DFT results

formula	space group	functional	calculated E$_{gap}$ [eV]
Zr$_{2}$N	P4$_{2}$/mnm	r²SCAN	0.00
Tl2HfI6	Fm-3m	GGA-PBE	1.93
defect chalcopyrite CdGa$_{2}$Te$_{4}$	-	r2SCANh	2.11
BaCaAlF7	C2/m	HSE	9.58
BaSbCl	Pnma	r2SCAN+D3	0.00
KMgAs	P6$_{3}$/mmc	HSEsol	1.43
CaBiO$_{2}$Cl	I4mm	r2SCAN+rVV10	2.68
CsLiWO$_{4}$	R3	GGA-PBE	4.68
Na$_{3}$BO$_{3}$	P6$_{3}$/m	r²SCAN	3.30
LiCo$_{2}$SnO$_{6}$	C2/m	GGA-PBE	0.00
Ba$_{2}$HgWO$_{6}$	R$\bar{3}$	HSEsol	3.66
CaCu$_{2}$TeBr$_{2}$	P$\bar{3}$m1	HSEsol	0.60
TlAcS4	P4/nbm	HSE	2.26
Li$_{4}$Fe$_{3}$MoO$_{8}$	R3m	HSE	1.87
Mg(BF$_{4}$)$_{2}$	P$\bar{3}$m1	HSE	10.46
MgPdIn	P4/mbm	r2SCAN+rVV10	0.00
Rb2Ag3InTe4	P42/mcm	HSE	1.36
Cs$_{2}$Tl$_{5}$SbF$_{10}$	P4mm	HSE	4.06
NaCuSnSe$_{2}$	P6$_{3}$mc	HSE	1.15
Lu2CS	R-3m	HSE	0.34
WBO$_{4}$	I4$_{1}$/amd	r2SCANh	1.68
Zr$_{2}$Ta$_{3}$OsSi$_{2}$	P4/mmm	GGA-PBE	0.00
CuIrF$_{6}$	P$\bar{1}$	r²SCAN	0.29
Cs$_{2}$CdBr$_{4}$	Ama2	HSE	4.73